BiSbSeTe$_2$, ultrathin sheet | WC | electron affinity: 4.59 eV